First-principles data

Formula; Symmetry; System; Method; Remark; Ionization potential [eV]
Ba2GeO2Te2; P21/m; (110) surface, 9.3 Å film; HSE12s; -; 3.46
PdSeI2(100); P-1; 12.3 Å thick film; hybrid DFT (HSE06); -; 5.84
In4AlSb5; I-4m2; (100) surface, 9.1 Å film; DFT (r2SCAN); -; 4.83
Ag2GeSTe2(010); Cmc21; 3.6 Å thick film; DFT (PBEsol); -; 5.13
CsSnF3(010); Pnma; 4.5 Å thick film; hybrid DFT (HSE06); -; 6.11
CdI2; P-3m1; 2D sheet, 4 layers thick; PBEsol+D3(BJ); -; 6.34
AcTlI; -; neutral Tl-on-I antisite in a sheet, 24-atom cell; HISS; -; 4.05
InSeO3F(100); P-1; 8.2 Å thick film; DFT (r2SCAN); -; 7.94
Mg2ZnN2; C2/m; (100) surface, 9.3 Å film; BEEF-vdW; -; 4.79
K2OsO2Cl4(101); I4/mmm; 5.4 Å thick film; HISS; -; 7.94
Mg2ZnO3(010); Ama2; 11.9 Å thick film; HISS; -; 7.21
CaYAuGe(110); F-43m; 5.0 Å thick film; r²SCAN+SOC; -; 3.32
MgSn4Te5(11-20); R-3m; 8.8 Å thick film; DFT (PBEsol); -; 4.74
CdI2-type VBr2; P-3m1; 2D sheet, 4 layers thick; HSE06+D3; not the ground state; 6.32
CsCdTlCl6(11-20); P312; 6.8 Å thick film; DFT (PBEsol); -; 7.37
Pb4CdTe5(100); C2/m; 7.7 Å thick film; DFT (r2SCAN); -; 4.77
BeCd2O3; Cmc21; (110) surface, 15.0 Å film; HSE12; -; 6.38
KNaCu2Te2; P-3m1; (11-20) surface, 4.4 Å film; DFT (r2SCAN); -; 4.24
CsCuSe; Cmcm; (100) surface, 5.4 Å film; DFT (PBEsol); -; 2.08
AuAlS2(001); C2/c; 5.8 Å thick film; hybrid DFT (HSE06); -; 6.53
HfZr2SiC4(11-20); P3m1; 8.6 Å thick film; DFT (PBEsol); -; 3.35
Cs2SnCl2I2; I4/mmm; (100) surface, 13.8 Å film; HSE12s; -; 5.11
MoZnInF6; P312; (11-20) surface, 5.5 Å film; DFT-LDA; -; 4.45
Zn2GaPN4; I-4; (100) surface, 4.5 Å film; DFT-LDA; -; 5.80